DFT results

- zinc silicon nitride(11-20) surface (R-3m), 7.1 Å slab: PBE surface energy 1.98 J/m2
- tetragonal molybdenum dioxide(100) surface, 6.9 Å slab: PBEsol surface energy 1.31 J/m2
- Al2GeSiO7(010) surface (Cm), 7.8 Å slab: rigid-ion Morse (force field) surface energy 2.41 J/m2
- TiMo4 (Fmmm), (010) surface, 6.8 Å film: PBE surface energy 2.66 J/m2
- cristobalite-type germanium dioxide(001) surface (P41212), 10.8 Å slab: r2SCAN surface energy 1.69 J/m2
- intermetallic IrCuAl4(100) surface (I422), 9.0 Å slab: PBE (remark: doubtful: it includes the strain energy of another functional's geometry) surface energy 1.62 J/m2
- Lu2Pd2In (P4/mbm), (100) surface, 3.8 Å film: PET-OMat-S (machine-learned potential) surface energy 1.19 J/m2
- B2NP(11-20) surface (R3m), 8.7 Å slab: PBEsol surface energy 0.61 J/m2
- MgCdZnTe3 (magnesium cadmium zinc telluride) (P63mc), (10-10) slab, 3.9 Å slab: PBEsol surface energy 0.25 J/m2
- C14 Laves phase Fe2Ti(10-10) surface (P63/mmc), 4.0 Å slab: LDA surface energy 3.28 J/m2
- TiPtSi (titanium platinum silicide) (Pnma), (010) slab, 7.6 Å slab: PW91 (remark: doubtful: it includes the strain energy of another functional's geometry) surface energy 2.18 J/m2
- half-Heusler SnCuMg(110) surface, 8.7 Å slab: LDA (remark: doubtful: it includes the strain energy of another functional's geometry) surface energy 1.08 J/m2